Computed values

* YVSe4 (yttrium vanadium selenide) [I41/a, tetragonal]: PBE0-1/3+SOC calculated smallest valence-to-conduction band gap at the same k-point 2.094 eV
* barium carbonate [Imm2, orthorhombic]: DFT (r2SCAN) calculated smallest valence-to-conduction band gap at the same k-point 4.815 eV
* Cu2CdTiS4 (copper cadmium titanium sulfide) [I-42m, tetragonal]: r2SCAN50 calculated smallest valence-to-conduction band gap at the same k-point 4.827 eV
* BrILu2S2 [Pmm2, orthorhombic]: r2SCAN+D3(BJ) calculated smallest valence-to-conduction band gap at the same k-point 2.908 eV
* In2Ga4P3As3 [P3m1]: r2SCAN+SOC calculated smallest valence-to-conduction band gap at the same k-point 0.468 eV
* magnesium indium selenide [P-42m, tetragonal]: DFT-PBEsol calculated smallest valence-to-conduction band gap at the same k-point 1.070 eV
* Br2ClI3Rb2Zr [Cm, monoclinic], +3% uniaxial strain along [001], other dimensions held: hybrid DFT (HSE06) calculated smallest valence-to-conduction band gap at the same k-point 3.031 eV
* LiCa2AgBr6 (lithium calcium silver bromide) [R3, rhombohedral]: PBEsol+D3(BJ) calculated smallest valence-to-conduction band gap at the same k-point 3.541 eV
* InAl2N3 (indium aluminum nitride) [Imm2, orthorhombic], +3.6% biaxial strain in the (001) plane: revPBE0 calculated smallest valence-to-conduction band gap at the same k-point 3.665 eV
* Al3As2P [P63mc, hexagonal]: hybrid DFT (HSE06) calculated smallest valence-to-conduction band gap at the same k-point 2.667 eV
* AlIn4P4Sb [Imm2, orthorhombic], +1.5% uniaxial strain along [010]: hybrid DFT (HSE06) calculated smallest valence-to-conduction band gap at the same k-point 0.991 eV, ΔE vs. the undeformed cell 1.683 meV per atom, stress along the uniaxial loading direction (positive for tension) 1.367 GPa
* GeKMg3P4Rb [P2, monoclinic], +2.4% uniaxial strain along [001]: RS-DDH calculated smallest valence-to-conduction band gap at the same k-point 2.265 eV